Calculated properties

Q: What does hybrid DFT (HSE06) give for PbNb₃S₆ [P6₃/mcm]?
A: The theoretical fundamental gap including spin–orbit effects is 0.00 eV.

Q: What does DFT (r2SCAN) give for CaAg₄P₂ [R3̄m]?
A: The number of 4d electrons per silver atom in filled states is 9.9, the EF-referenced center of mass of the occupied Ag 4d partial DOS is -5.20 eV, the number of 3p electrons per phosphorus atom in filled states is 4.4 and the EF-referenced center of mass of the occupied P 3p partial DOS is -3.26 eV.

Task: estimate the r2SCAN shifted to the HSE06 gap+SOC result for KNa₃Pa₄O₁₂ [Im3̄].
Answer: static refractive index n(0) 1.93, ε∞ 3.71, index of refraction at 589 nm 1.96, νd 37, E_onset (direct absorption, α = 1/μm) 5.05 eV and theoretical onset energy in excess of the band gap Eg 0.63 eV

Task: estimate the hybrid DFT (HSE06) result for YScIn₂O₆ [R3].
Answer: theoretical band-gap energy 4.3 eV

Q: What does hybrid DFT (HSE06) give for chiolite-type Na₅Fe₃F₁₄ [P4/mnc]?
A: The theoretical minimum direct band gap is 4.77 eV.

Task: estimate the r2SCAN+rVV10 result for NaLiHgTe₂ [C2/m].
Answer: nearest-neighbour bond length d(Li–Te) 2.79 Å, nearest-neighbour bond length d(Hg–Te) 2.83 Å and nearest-neighbour bond length d(Na–Te) 3.20 Å

Q: What does DFT (r2SCAN) give for Ca₃MgAg₈ [R3m]?
A: The ε2 at 0.5 eV excluding the intraband (Drude) term is 121, the ε2 at 0.75 eV excluding the intraband (Drude) term is 46, the ε2 at 1 eV excluding the intraband (Drude) term is 25, the ε2 at 1.25 eV excluding the intraband (Drude) term is 12, the ε2 at 1.5 eV excluding the intraband (Drude) term is 8.3 and the ε2 at 2 eV excluding the intraband (Drude) term is 4.7.

Task: estimate the DFT (r2SCAN) result for La₆PtAu₂N [P2₁/c].
Answer: nearest-neighbour bond length d(La–N) 2.57 Å, nearest-neighbour bond length d(La–Pt) 2.91 Å and nearest-neighbour bond length d(La–Au) 3.12 Å

Task: estimate the DFT (r2SCAN) result for La₈Co₂C [C2/m].
Answer: nearest-neighbour bond length d(La–Co) 2.59 Å and nearest-neighbour bond length d(La–C) 2.60 Å

Q: What does DFT (r2SCAN) give for Mg₂Ga [P6̄2c]?
A: The hyperbolic spectral bandwidth Δ(ħω) is 0.00 eV and the absorptive part ε2 of the interband dielectric function averaged from 800 to 2500 nm is 62.

Q: What does r2SCAN+rVV10 give for RbLiBrCl [Cmcm]?
A: The nearest-neighbour bond length d(Li–Cl) is 2.32 Å, the nearest-neighbour bond length d(Li–Br) is 2.54 Å and the nearest-neighbour bond length d(Rb–Cl) is 3.32 Å.

Q: What does r2SCAN+rVV10 give for NaInSeS [I2₁2₁2₁]?
A: The Bader partial charge averaged over Na sites is 0.86 e, the Bader partial charge averaged over In sites is 1.26 e, the Bader partial charge averaged over Se sites is -1.01 e and the Bader partial charge averaged over S sites is -1.11 e.

Q: What does DFT (r2SCAN) give for Y₅In [P4/mmm]?
A: The volume-normalised absorption cross-section of a small spherical particle in water over 400–700 nm is 18 μm²/μm³ and the volume-normalised absorption cross-section of a small spherical particle in water over 700–1350 nm is 6.0 μm²/μm³.

Q: What does DFT (r2SCAN) give for Sr₂Cu₃Zn₂ [C2/m]?
A: The Sr 4d contribution to N(EF) in states per eV per Sr atom is 0.75, the Cu 3d contribution to N(EF) in states per eV per Cu atom is 0.080 and the Zn 3d contribution to N(EF) in states per eV per Zn atom is 0.010.

Q: What does DFT (r2SCAN) give for Au2SnBi [Pm]?
A: The real part of the dielectric constant at a wavelength of 633 nm is -22 and the imaginary relative permittivity (2nk) at 633 nm is 19.

Task: estimate the r2SCAN+rVV10 result for Nb₃InBi₅ [P6/mmm].
Answer: formation enthalpy 0.0 eV per atom

Q: What does DFT (r2SCAN) give for AgMnSnSe₄ [Imma]?
A: The magnetization M is 0.6 Bohr magnetons per atom.

Task: estimate the DFT (r2SCAN) result for Ni₂PtAu [P4/nmm].
Answer: shortest Ni–Ni bond length 2.42 Å, nearest-neighbour bond length d(Ni–Pt) 2.60 Å and nearest-neighbour bond length d(Ni–Au) 2.69 Å

Q: What does DFT (r2SCAN) give for RhF₄ [Fdd2]?
A: The density of states effective mass for electrons is 3.3 m_e, the 300 K effective density of conduction-band states NC is 1.5e+20 per cm³, the energy separation to the next conduction band of the same spin is 0.22 eV, the energy distance to the bottom of the conduction band of opposite spin is 1.45 eV, the effective mass of holes is 8.5 m_e and the hole density-of-states effective mass is 7.6 m_e.

Q: What does r2SCAN+rVV10 give for CeBrCl₃ [C2/m]?
A: The me* at 3° from c is 39 m_e and the electron mass in a direction 3° away from the perpendicular to the b–c plane is 48 m_e.

Q: What does DFT (r2SCAN) give for La₂CoB₁₀ [Pbam]?
A: The shortest B–B bond length is 1.71 Å, the nearest-neighbour bond length d(Co–B) is 2.11 Å and the nearest-neighbour bond length d(La–B) is 2.90 Å.

Q: What does r2SCAN+U give for Ca₃CeTi₄O₁₂ [Pm]?
A: The ρλ figure of merit along the worst transport axis is 52.3 ×10⁻¹⁶ Ω m² and the current spin polarisation P is 100 %.

Task: estimate the DFT (r2SCAN) result for Pb₄Zr₃TiO₁₂ [Pm].
Answer: energy offset between the first and second valence bands 0.00 eV

Task: estimate the DFT (r2SCAN) result for YTiSi3 [P63/mmc].
Answer: zz component of the Y electric-field-gradient tensor in its principal axis system 2.24 ×10²¹ V/m², (Vxx − Vyy)/Vzz at the Y site 0.00, zz component of the Ti electric-field-gradient tensor in its principal axis system -3.65 ×10²¹ V/m², (Vxx − Vyy)/Vzz at the Ti site 0.00, size of the Ti NMR quadrupolar coupling CQ 21.8 MHz and highest Ti NQR frequency 4.68 MHz